First-principles data

- rhombohedral InGa$_{7}$AsSb$_{7}$ (space group No. 160), neutral gallium vacancy (site 2 of 7), supercell size: 48 atoms: PBEsol mean outward shift of the defect site's first shell of neighbours -0.374 Å, largest shift of a host atom 0.452 Å
- Sn3Ge8Si (space group Pmm2), neutral Sn vacancy (next to 4 Ge), 24-atom cell: r²SCAN mean outward shift of the defect site's first shell of neighbours -0.214 Å, largest shift of a host atom 0.351 Å
- Al6As5Sb (space group P3m1), neutral As-on-Al antisite (site 4 of 6), 48-atom cell: r²SCAN mean outward shift of the defect site's first shell of neighbours 0.131 Å, largest shift of a host atom 0.133 Å
- monoclinic Zr$_{3}$PdNi$_{3}$As$_{4}$ (space group No. 6), neutral palladium-on-nickel antisite defect (11-fold site), supercell size: 33 atoms: r²SCAN mean outward shift of the defect site's first shell of neighbours 0.042 Å, largest shift of a host atom 0.129 Å
- cubic MgScNi$_{4}$ (space group No. 216), neutral scandium-on-nickel antisite defect, supercell size: 24 atoms: r²SCAN mean outward shift of the defect site's first shell of neighbours 0.035 Å, largest shift of a host atom 0.141 Å
- cubic AuInSb (space group No. 216), neutral indium-on-gold antisite defect, supercell size: 48 atoms: r²SCAN mean outward shift of the defect site's first shell of neighbours 0.125 Å, largest shift of a host atom 0.138 Å
- Ba2YAuO6 (space group Fm-3m), neutral Y vacancy, 40-atom cell: r²SCAN mean outward shift of the defect site's first shell of neighbours 0.044 Å, largest shift of a host atom 0.100 Å
- monoclinic CuCd$_{2}$InSe$_{4}$ (space group No. 8), neutral copper-on-cadmium antisite defect (site 1 of 2), supercell size: 32 atoms: r²SCAN mean outward shift of the defect site's first shell of neighbours -0.194 Å, largest shift of a host atom 0.206 Å
- triclinic Pb$_{2}$Sn$_{8}$Se$_{5}$Te$_{5}$ (space group No. 1), neutral tin-on-lead antisite defect (next to 6 Se), supercell size: 40 atoms: r²SCAN mean outward shift of the defect site's first shell of neighbours -0.032 Å, largest shift of a host atom 0.097 Å
- monoclinic ZnTiNb$_{2}$O$_{8}$ (space group No. 3), neutral titanium-on-niobium antisite defect (6-fold site), supercell size: 24 atoms: r²SCAN mean outward shift of the defect site's first shell of neighbours -0.014 Å, largest shift of a host atom 0.184 Å
- orthorhombic Mn$_{4}$AlGe (space group No. 26), neutral manganese-on-aluminum antisite defect, supercell size: 24 atoms: r²SCAN mean outward shift of the defect site's first shell of neighbours -0.004 Å, largest shift of a host atom 0.110 Å
- monoclinic BaIn$_{4}$Sb$_{2}$ (space group No. 12), neutral indium vacancy (6-fold site), supercell size: 28 atoms: PBEsol mean outward shift of the defect site's first shell of neighbours -0.229 Å, largest shift of a host atom 0.467 Å
- monoclinic TlBC$_{4}$N$_{4}$ (space group No. 15), neutral nitrogen-on-boron antisite defect, supercell size: 40 atoms: HSE06 mean outward shift of the defect site's first shell of neighbours 0.088 Å, largest shift of a host atom 1.039 Å
- orthorhombic CsGaBr$_{4}$ (space group No. 62), neutral cesium vacancy, supercell size: 24 atoms: PBEsol mean outward shift of the defect site's first shell of neighbours -0.017 Å, largest shift of a host atom 1.205 Å
- orthorhombic CsKZnSn (space group No. 38), neutral cesium vacancy, supercell size: 32 atoms: r²SCAN mean outward shift of the defect site's first shell of neighbours -0.118 Å, largest shift of a host atom 0.499 Å
- tetragonal Mg$_{2}$Rh (space group No. 139), neutral rhodium vacancy, supercell size: 27 atoms: r²SCAN mean outward shift of the defect site's first shell of neighbours -0.017 Å, largest shift of a host atom 0.056 Å
- tetragonal MgSc$_{2}$Ni (space group No. 123), neutral scandium vacancy, supercell size: 32 atoms: r²SCAN mean outward shift of the defect site's first shell of neighbours -0.062 Å, largest shift of a host atom 1.434 Å
- triclinic In$_{7}$P$_{2}$Sb$_{5}$ (space group No. 1), neutral phosphorus vacancy (site 1 of 2), supercell size: 28 atoms: r²SCAN mean outward shift of the defect site's first shell of neighbours -0.298 Å, largest shift of a host atom 0.643 Å
- monoclinic Pb$_{6}$SnSe$_{4}$Te$_{3}$ (space group No. 8), neutral selenium vacancy (site 2 of 4), supercell size: 42 atoms: r²SCAN mean outward shift of the defect site's first shell of neighbours -0.082 Å, largest shift of a host atom 0.377 Å
- rhombohedral Mg$_{2}$Hf$_{2}$Pt$_{3}$ (space group No. 160), neutral platinum vacancy (site 1 of 3), supercell size: 28 atoms: r²SCAN mean outward shift of the defect site's first shell of neighbours 0.007 Å, largest shift of a host atom 0.151 Å
- monoclinic La$_{6}$CN$_{2}$O$_{3}$ (space group No. 12), neutral lanthanum vacancy (next to 2 C, 1 N and 3 O), supercell size: 36 atoms: r²SCAN mean outward shift of the defect site's first shell of neighbours 0.257 Å, largest shift of a host atom 0.301 Å
- orthorhombic BaLaCuS$_{2}$Se (space group No. 63), neutral barium vacancy, supercell size: 36 atoms: r²SCAN mean outward shift of the defect site's first shell of neighbours 0.089 Å, largest shift of a host atom 0.115 Å
- cubic NbV$_{4}$In (space group No. 216), neutral vanadium-on-indium antisite defect, supercell size: 24 atoms: r²SCAN mean outward shift of the defect site's first shell of neighbours -0.087 Å, largest shift of a host atom 0.094 Å
- Ba2MnReO6 (space group I4/mmm), neutral O vacancy (site 1 of 2), 30-atom cell: PBEsol (remark: doubtful) mean outward shift of the defect site's first shell of neighbours 0.044 Å, largest shift of a host atom 0.191 Å